Simulation summary

MoGe [Pnma]; PBEsol; enthalpy of formation: -0.11 eV per atom
orthorhombic CoGa2O6 [No. 58], FM; BEEF-vdW (remark: doubtful: it includes the strain energy of another functional's geometry); enthalpy of formation: -1.11 eV per atom
tetragonal LaCu2Ga2 [No. 129]; r2SCAN; enthalpy of formation: -0.48 eV per atom
orthorhombic Ru2CoNiAl4 [No. 71]; SevenNet-0 (machine-learned potential); enthalpy of formation: -0.69 eV per atom
hexagonal Nb4Cu3 [No. 191]; RPA@r2SCAN; enthalpy of formation: 0.03 eV per atom
Ni2PtMn [Pmmm]; r2SCAN (remark: doubtful); enthalpy of formation: -0.20 eV per atom
monoclinic HfSnS4 [No. 10]; SOGGA (remark: doubtful: it includes the strain energy of another functional's geometry); enthalpy of formation: -0.95 eV per atom
monoclinic C6H4BClF3PO2 [No. 15]; MS-B86bl (remark: doubtful: it includes the strain energy of another functional's geometry); enthalpy of formation: -0.65 eV per atom
orthorhombic TlKS [No. 62]; PET-OMat-S+D3(BJ) (machine-learned potential); enthalpy of formation: -0.82 eV per atom
tetragonal NiCo2Ir2ZnGa2 [No. 99]; HSE06 (remark: doubtful); enthalpy of formation: -0.35 eV per atom
Hf3ZrSb4O2 [Amm2]; PBEsol; enthalpy of formation: -1.00 eV per atom
monoclinic Sn2H2Cl4 [No. 14]; rMS-RPBEl (remark: doubtful: it includes the strain energy of another functional's geometry); enthalpy of formation: -0.41 eV per atom
LuCuO2 [P63/mmc]; BEEF-vdW; enthalpy of formation: -2.44 eV per atom
tetragonal Cr8Pt [No. 139]; SevenNet-l3i5 (machine-learned potential); enthalpy of formation: -0.04 eV per atom
monoclinic Co4Ni3Cu [No. 10]; MACE-MPA-0 (machine-learned potential); enthalpy of formation: 0.04 eV per atom
TaCo4Al3 [I4/mmm]; TM; enthalpy of formation: -0.54 eV per atom